* Co6Cu in C2/m, Ga substituting for Co (next to 10 Co and 2 Cu), 1 in 30: HSE06 density of states within about 0.4 eV of the Fermi level 0.258 states/eV per atom, spin polarisation near the Fermi level -25.04 %, net spin moment of the cell 54.8 μB, largest spin moment on one atom 2.143 μB
* Sc4AsSb2Bi in P2/m: WC density of states within about 0.4 eV of the Fermi level 0.217 states/eV per atom
* InPd4PtGe in P4/mmm: LDA density of states within about 0.4 eV of the Fermi level 0.473 states/eV per atom
* W3O8 in P2/c, Ta replacing W (site 1 of 2), 1 out of 12: r2SCAN-L density of states within about 0.4 eV of the Fermi level 0.386 states/eV per atom